First-principles data

[GLLB-SC] Zn3S2Se (P3m1), +4.5% biaxial strain in the (0001) plane, other dimensions held: electron band mass = 0.16 m_e
[WC] tetragonal TaHfC₂ (P4/mmm, no. 123): volume per atom = 12 Å3/atom
[HSE06@PBE] trigonal ordered WS₁.₂₅Se₀.₇₅ (P3m1, no. 156): calculated Eg = 1.1 eV
[HSE] Hg2SnS3 (P-3m1), on the lattice of Cd2SnS3: calculated Eg = 0.0 eV
[GGA-PBEsol] rhombohedral ordered In₀.₂Ga₀.₄Al₀.₄P (R3m, no. 160), using the InGa₂Al₂As₅ cell parameters: mean nearest-neighbour distance = 2.463 Å, mean distance between the phosphorus site and the 4 closest atoms = 2.494 Å
[HSE06@PBE] trigonal ordered In₀.₅Al₀.₅P₀.₅As₀.₅ (P3m1, no. 156), +3% uniaxial deformation along [112̄0]: calculated Eg (direct) = 1.155 eV
[GGA-PBEsol] orthorhombic LiGe₂N₃ (Cmc2₁, no. 36): electron band mass = 0.30 m_e
[PET-OMat-S (machine-learned potential)] tetragonal CeLaB₈C₄ (I4/mmm, no. 139): lowest ω_opt(Γ) (< 0 if imaginary) = -110.9 cm^-1